Computed values

We ran HISS on V3Hf4Ga [Pmmm] and found that its density of states within about 0.2 eV of the Fermi level is 0.299 states/eV per atom, its spin polarisation near the Fermi level is -85.80 % and its largest spin moment on one atom is 2.529 μB.

When Sn2CdHgTe4 [P2/m] is calculated with r²SCAN, the density of states within about 0.2 eV of the Fermi level is 0.245 states/eV per atom.

We ran LDA on VSiC2 [R3m] and found that its density of states within about 0.2 eV of the Fermi level is 0.556 states/eV per atom and its mean Fermi velocity is 2.440 10⁵ m/s.

We ran SOGGA on La2Pd6In [P-3m1] (remark: doubtful) and found that its density of states within about 0.2 eV of the Fermi level is 0.323 states/eV per atom.

When Zr2Sn [P4/nmm] is calculated with WC, the density of states within about 0.2 eV of the Fermi level is 0.791 states/eV per atom.

We ran PBEsol on Hf2FeCo6 [C2/m] (+1% isotropic strain within the (010) plane) and found that its density of states within about 0.2 eV of the Fermi level is 1.360 states/eV per atom, its spin polarisation near the Fermi level is -51.63 %, its largest spin moment on one atom is 1.922 μB, its energy relative to the unstrained cell is 2.426 meV/atom and its mean in-plane stress, positive in tension is 3.156 GPa.

We ran optB88-vdW on AgPd2Zn [Fm-3m] (relaxed from I4/mmm) and found that its density of states within about 0.2 eV of the Fermi level is 0.218 states/eV per atom, its mean Fermi velocity is 8.596 10⁵ m/s and its energy relative to the Fm-3m structure is 0.27 meV/atom.

When LaRu2Ga [Cmcm] (on the lattice of LaRu2Si) is calculated with r²SCAN, the density of states within about 0.2 eV of the Fermi level is 0.699 states/eV per atom.